Computed values

At the DFT-PBEsol level, the vanadium interstitial in Si (q = +2, spin state 2S = 3) shows an on-site force constant of V (in any direction) of 9.8 eV/Å².

At the DFT-HSE06 level, a vanadium-for-carbon substitution in β-SiC (net charge +3, off-centre V in the optimised geometry, akin to an interstitial with an adjacent vacancy) shows an on-site force constant of V (softest direction) of 26.3 eV/Å², an on-site force constant of V (intermediate direction) of 31.8 eV/Å² and an on-site force constant of V (stiffest direction) of 31.8 eV/Å².